At the r2SCAN meta-GGA level, oxygen vacancy near the a-HfO2/a-SiO2 interface (model 2) (0.3 Å into the amorphous HfO2 from interface 1, total charge 0, reaction: the O vacancy + H2 → 2 H on its cations) (remark: one path at one site in one model; the H2 is bound to the site; may include a change elsewhere in the stack; the start was held apart, and is no minimum; not checked against measurements) shows an energy of the initial state relative to the neutral site alone and H2 in the gas of 0.86 eV. At the r²SCAN+rVV10 level, regular Al–O bond, near-interface, Al2O3 on GaN(0001) (1.1 Å into the amorphous Al2O3 from interface 2, the N face, (000-1), of GaN against Al2O3, total charge 0, reaction: Al-O + H2 → Al-H + H-O) (remark: one path at one site in one model; not checked against measurements) shows an energy of the initial state relative to the neutral site alone and H2 in the gas of 0.65 eV, an energy of the transition state relative to the neutral site alone and H2 in the gas of 2.42 eV and an energy of the final state relative to the neutral site alone and H2 in the gas of 2.10 eV. According to HSE06 hybrid DFT, missing O atom near the interface of amorphous Hf0.5Zr0.5O2 with amorphous SiO2 (1.2 Å into the amorphous Hf0.5Zr0.5O2 from interface 1, total charge 0, reaction: the O vacancy + H2 → 2 H on its cations) (remark: one path at one site in one model; may include a change elsewhere in the stack; the start differs between HSE06 and r2SCAN; not checked against measurements) has an energy of the initial state relative to the neutral site alone and H2 in the gas of 0.27 eV. According to r²SCAN+rVV10, an O vacancy near the interface of SiO2 on Si(001) (model 3) (0.9 Å into the Si from interface 1, total charge 0, reaction: Si-Si + H2 → Si-H + H-Si) (remark: one path at one site in one model; not checked against measurements) has an energy of the initial state relative to the neutral site alone and H2 in the gas of 0.03 eV, an energy of the transition state relative to the neutral site alone and H2 in the gas of 1.50 eV and an energy of the final state relative to the neutral site alone and H2 in the gas of -0.51 eV. According to r2SCAN meta-GGA, an O vacancy near the SiO2/polar-GaN interfaces (6.1 Å into the amorphous SiO2 from interface 1, the Ga face, (0001), of GaN against SiO2, total charge 0, reaction: Si-Si + H2 → Si-H + H-Si) (remark: one path at one site in one model; may include a change elsewhere in the stack; not checked against measurements) has an energy of the initial state relative to the neutral site alone and H2 in the gas of 0.04 eV, an energy of the transition state relative to the neutral site alone and H2 in the gas of 2.04 eV and an energy of the final state relative to the neutral site alone and H2 in the gas of -1.74 eV. At the r2SCAN meta-GGA level, a regular Si-O bond near the interface of HfO2/nitrided SiO2 on Si(001) (1.4 Å into the amorphous SiO2 from interface 2, the first interface of SiO2 with HfO2, total charge 0, reaction: Si-O + H2 → Si-H + H-O) (remark: one path at one site in one model; an end point may not be fully relaxed; the path dips below its start; the reactants have a lower arrangement; not checked against measurements) shows an energy of the initial state relative to the neutral site alone and H2 in the gas of 0.15 eV. According to HISS, a regular Hf-O bond near the interface of orthorhombic Hf0.5Zr0.5O2(100) on amorphous Al2O3 (0.0 Å into the amorphous Al2O3 from interface 1, total charge 0, reaction: among the atoms of Hf-O + H2, a step that breaks Hf-O and H-H and forms Zr-H, Al-H and O-H) (remark: one path at one site in one model; not checked against measurements) has an energy of the initial state relative to the neutral site alone and H2 in the gas of 0.31 eV and an energy of the final state relative to the neutral site alone and H2 in the gas of 0.87 eV.